First-principles data

compound & space group & theory & remark & m$_h$* (harmonic average over directions) [m₀] \\
\hline
hexagonal B1 Ga1 P2 & P-6m2 & LDA & doubtful & 0.511 \\
Sc2GaAlO6 & Cm & PBE & doubtful & 2.159 \\